vanadium manganese silicide V2Mn3Si (Cmmm)
functional: r2SCAN meta-GGA
interband ε2 at 0.5 eV: 25
interband ε2 at 0.75 eV: 27
interband ε2 at 1 eV: 26
interband ε2 at 1.25 eV: 24
interband ε2 at 1.5 eV: 22
interband ε2 at 2 eV: 21

Cd2SnSiP4 (I-4)
functional: r2SCAN shifted to the HSE06 gap
calculated absorption onset relative to the band gap: 0.10 eV
absorption threshold for vertical transitions at α = 10 μm⁻¹: 2.68 eV
direct optical absorption coefficient α at λ = 589 nm: 1.6 per μm
limiting efficiency of a 0.5-micrometre-thick solar cell based on the direct absorption spectrum: 20.5 %

bismuth titanium oxide Bi2TiO5 (Cmcm)
functional: r2SCAN meta-GGA
Ti NQCC (absolute value): 17.9 MHz
highest pure quadrupole resonance frequency of titanium: 3.83 MHz

Y3Mg3Ag2Au intermetallic (P-62m)
functional: r2SCAN meta-GGA
zz component of the Y electric-field-gradient tensor in its principal axis system: 1.44 ×10²¹ V/m²
asymmetry parameter of the electric field gradient at Y: 0.84
zz component of the Mg electric-field-gradient tensor in its principal axis system: 0.32 ×10²¹ V/m²
asymmetry parameter of the electric field gradient at Mg: 0.61
Mg NQCC (absolute value): 1.54 MHz
highest pure quadrupole resonance frequency of magnesium: 0.433 MHz